DFT results

* Ni2VP3 (No. 26), (010) surface, 8.6 Å thin film: r2SCAN surface energy 1.68 J/m2
* RhPt5 (No. 65), (100) surface, 9.7 Å thin film: HSE12 (remark: doubtful: it includes the strain energy of another functional's geometry) surface energy 2.11 J/m2
* Pt3Ni (No. 166), (11-20) surface, 4.1 Å thin film: SevenNet-l3i5 (machine-learned potential) surface energy 1.92 J/m2
* In2SnTeO8 (No. 65), (010) surface, 3.5 Å thin film: PBEsol surface energy 0.73 J/m2
* TaNb6 (I4/mmm), (100) surface, 8.2 Å film: SevenNet-0 (machine-learned potential) surface energy 2.63 J/m2
* BaMg2AgSi (I4mm), (100) surface, 6.8 Å film: PET-OMat-S (machine-learned potential) surface energy 0.72 J/m2
* η-TiNi3 (P63/mmc), (0001) surface, 6.2 Å film: SevenNet-l3i5 (machine-learned potential) surface energy 1.82 J/m2
* SrGeV2O8 (No. 12), (100) surface, 8.4 Å thin film: PET-OMAD-S (machine-learned potential) surface energy 1.74 J/m2
* Cr4Ni (No. 69), (001) surface, 9.9 Å thin film: r2SCAN surface energy 3.57 J/m2
* Ir5Rh (No. 38), (110) surface, 5.8 Å thin film: PBEsol surface energy 2.94 J/m2
* K2Ag2GeSe4 (Fddd), (010) surface, 6.8 Å film: PET-OMAD-S (machine-learned potential) surface energy 0.23 J/m2
* Au2Cu3InSn6 (No. 148), (11-20) surface, 11.2 Å thin film: PBEsol surface energy 0.67 J/m2
* CuZrF6 (C2/m), (001) surface, 8.3 Å film: HSE06 (remark: doubtful) surface energy 0.16 J/m2
* InGa2As2Sb (No. 44), (100) surface, 6.3 Å thin film: MACE-MPA-0 (machine-learned potential) surface energy 0.43 J/m2
* CsScCdCl6 (No. 149), (11-20) surface, 10.0 Å thin film: LDA (remark: doubtful: it includes the strain energy of another functional's geometry) surface energy 0.27 J/m2
* MnCo4 (No. 87), (100) surface, 8.2 Å thin film: r2SCAN surface energy 2.38 J/m2
* half-Heusler TiIrAs (No. 216), (110) surface, 10.4 Å thin film: PBEsol surface energy 1.97 J/m2
* Fr3As (No. 194), (0001) surface, 11.3 Å thin film: HSE06 (remark: doubtful: it includes the strain energy of another functional's geometry) surface energy 0.13 J/m2
* TiIrGe (P-6m2), (11-20) surface, 10.6 Å film: WC (remark: doubtful: it includes the strain energy of another functional's geometry) surface energy 2.19 J/m2
* In2S3 (No. 11), (010) surface, 13.6 Å thin film: HISS (remark: doubtful: it includes the strain energy of another functional's geometry) surface energy 0.37 J/m2
* CoTi2S4 (No. 12), (010) surface, 6.6 Å thin film: MACE-MPA-0 (machine-learned potential) surface energy 0.79 J/m2
* Rb2NaRhF6 (No. 225), (110) surface, 12.0 Å thin film: LDA (remark: doubtful: it includes the strain energy of another functional's geometry) surface energy 0.61 J/m2
* Mg5IrPd4 (P4/mmm), (101) surface, 9.3 Å film: LDA (remark: doubtful: it includes the strain energy of another functional's geometry) surface energy 2.08 J/m2
* MgBeZn2Te4 (No. 156), (11-20) surface, 4.2 Å thin film: HSE06 surface energy 0.20 J/m2
* SrAgBiSe3 (P21/m), (010) surface, 4.2 Å film: HSE06 surface energy 0.33 J/m2
* La3FeC3 (No. 63), (001) surface, 8.2 Å thin film: r2SCAN (remark: doubtful) surface energy 0.95 J/m2
* BaAuSn (No. 44), (100) surface, 9.9 Å thin film: r2SCAN surface energy 0.70 J/m2
* MnCoPt2Ni2 (No. 10), (001) surface, 12.7 Å thin film: HISS (remark: doubtful: it includes the strain energy of another functional's geometry) surface energy 1.36 J/m2
* RhPd4Zn5 (No. 123), (101) surface, 11.9 Å thin film: BEEF-vdW (remark: doubtful: it includes the strain energy of another functional's geometry) surface energy 1.54 J/m2
* Pt2Zn4AlSi (No. 187), (11-20) surface, 8.4 Å thin film: PET-OMAD-S (machine-learned potential) surface energy 1.32 J/m2
* Mg2Nb2O7 (No. 12), (010) surface, 13.1 Å thin film: optPBE-vdW (remark: doubtful: it includes the strain energy of another functional's geometry) surface energy 0.82 J/m2
* BaAgBiTe3 (No. 11), (010) surface, 4.5 Å thin film: PBEsol surface energy 0.38 J/m2